Computed values

* GeO (germanous oxide) (Pca2<sub>1</sub>), substitutional phosphorus on the oxygen site (PO), 1 of 16 replaced: rVV10 net spin magnetic moment per cell 1 μ_B, maximum spin magnetic moment on a single atom 0.238 μ_B
* 1T-Ta2CS2 (P-3m1), sheet, 2 layers: HSE06+D3(BJ) computed band gap 0.00 eV
* Zn<sub>3</sub>Pd<sub>2</sub>PtMg<sub>3</sub> (P-62m), substitutional cadmium on the zinc site (CdZn), 1 of 9 replaced: PBEsol density of states N(E) averaged over approximately E<sub>F</sub> ± 0.4 eV 0.339 states/eV per atom
* Ti<sub>3</sub>Sc(001) surface (Pmmn), 10.4 Å slab: r²SCAN density of states N(E) averaged over approximately E<sub>F</sub> ± 0.2 eV 1.417 states/eV per atom
* AgW(001) surface (Cmme), 9.3 Å slab: WC computed band gap 0.00 eV
* Au<sub>3</sub>NiAs<sub>8</sub> (R-3), substitutional palladium on the gold site (PdAu), 16.7% Pd substitution: PBEsol density of states N(E) averaged over approximately E<sub>F</sub> ± 0.4 eV 0.399 states/eV per atom
* V2MoMn (P4/mmm), Re substituting for Mn, 1 in 8: SOGGA (remark: doubtful: it includes the strain energy of another functional's geometry) energy of substitution -0.33 eV
* La2Sc2Sb2P (I4/mmm): PET-OMat-S (machine-learned potential) (remark: without LO-TO splitting) highest-frequency Γ mode without LO–TO splitting 497 cm-1